First-principles data

Compound  Case  Theory  Remark  Result
a 4-atom W cluster on bare α-Al2O3(0001)  lowest heaped or upright form  r²SCAN+rVV10  -  shortest intracluster W–W distance 2.42 Å; shortest adsorbate–O(surface) distance 2.17 Å; net atomic charge summed over the cluster, Bader method 0.60 e; Σm_Hirshfeld over the cluster atoms (spin only) 0.0 μ_B; adhesion energy relative to the free cluster frozen in its supported geometry (positive = bound) 6.83 eV
tungsten cluster (n = 2) on a bare alpha-phase MoO<sub>3</sub>(010) substrate  most stable of the structures adsorbed flat  r²SCAN+rVV10  -  shortest intracluster W–W distance 2.42 Å; shortest adsorbate–O(surface) distance 1.92 Å; net atomic charge summed over the cluster, Bader method 2.93 e; Σm_Hirshfeld over the cluster atoms (spin only) 0.0 μ_B; adhesion energy relative to the free cluster frozen in its supported geometry (positive = bound) 10.57 eV
a 2-atom W cluster on a free monolayer of MoS2, with one top S in 16 missing  lowest flat-lying form  r²SCAN+rVV10  the flat form isn't level  shortest intracluster W–W distance 2.27 Å; shortest adsorbate–S(surface) distance 2.37 Å; net atomic charge summed over the cluster, Bader method 0.90 e; Σm_Hirshfeld over the cluster atoms (spin only) 1.1 μ_B; adhesion energy relative to the free cluster frozen in its supported geometry (positive = bound) 6.22 eV
W_4 on the (101) surface of α-cristobalite SiO<sub>2</sub> bearing 4.9 F atoms per nm²  lowest-energy 3D or upright configuration  r²SCAN+rVV10  -  shortest intracluster W–W distance 2.24 Å; shortest adsorbate–O(surface) distance 2.15 Å; net atomic charge summed over the cluster, Bader method 0.92 e; Σm_Hirshfeld over the cluster atoms (spin only) 0.1 μ_B; adhesion energy relative to the free cluster frozen in its supported geometry (positive = bound) 1.92 eV
5-atom W cluster on TiN(111) capped by 1 ML O occupying the N sites of the following layer  most stable of the structures adsorbed flat  r²SCAN+rVV10  an idealized termination  shortest intracluster W–W distance 2.30 Å; shortest adsorbate–O(surface) distance 1.92 Å; net atomic charge summed over the cluster, Bader method 2.60 e; Σm_Hirshfeld over the cluster atoms (spin only) 0.0 μ_B; adhesion energy relative to the free cluster frozen in its supported geometry (positive = bound) 8.74 eV